- 2H-molybdenum disulfide, interstitial W atom: HSE06 hybrid DFT (remark: a lower state may be missing; spin-orbit coupling matters here, and is left out; less sure for a partly filled d or f shell; a charge may not be stable; this method missed its lab check) (-1/-2) level relative to the valence band maximum 1.35 eV, (-1/-2) level's depth below the conduction band minimum 0.10 eV
- α-quartz silica (space group P3$_2$21), Fe substitutional on Si, net spin 5 μB at charge -1 and 4 μB at charge -2: r2SCAN meta-GGA (remark: this method missed its lab check) (-1/-2) level relative to the valence band maximum 6.46 eV, (-1/-2) level's depth below the conduction band minimum 0.15 eV